DFT results

We ran HSEsol on Pt3RhCo6 (space group P3m1) and found that its DOS near E$_F$ (about ±0.2 eV) is 0.394 states/eV per atom, its DOS spin polarization near E$_F$ is -26.10 % and its largest local spin magnetic moment μ$_{spin}$ is 2.241 Bohr magnetons.
When WNi$_4$Al (space group F-43m) is calculated with HSE03, the DOS near E$_F$ (about ±0.2 eV) is 0.662 states/eV per atom and the DOS spin polarization near E$_F$ is 42.50 %.
When Sc5Co4Pb (space group P4/mmm) is calculated with vdW-DF-cx, the DOS near E$_F$ (about ±0.2 eV) is 0.521 states/eV per atom, the DOS spin polarization near E$_F$ is 7.13 % and the largest local spin magnetic moment μ$_{spin}$ is 0.351 Bohr magnetons.
We ran r2SCAN+D4 on CuAlOTe (space group P4/nmm) and found that its DOS near E$_F$ (about ±0.2 eV) is 0.400 states/eV per atom.
When Fe$_4$CoIn$_2$ (space group R-3m) is calculated with DFT-LDA, the DOS near E$_F$ (about ±0.2 eV) is 0.684 states/eV per atom, the DOS spin polarization near E$_F$ is -17.85 % and the largest local spin magnetic moment μ$_{spin}$ is 2.424 Bohr magnetons.
We ran TPSS on NbMoW5 (space group Cm) and found that its DOS near E$_F$ (about ±0.2 eV) is 0.413 states/eV per atom.
We ran N12 on LiMgAg$_2$Au$_3$ (space group C2) and found that its DOS near E$_F$ (about ±0.2 eV) is 0.248 states/eV per atom.
We ran r2SCAN meta-GGA on RuPd$_5$ (space group C2/m) and found that its DOS near E$_F$ (about ±0.2 eV) is 1.541 states/eV per atom.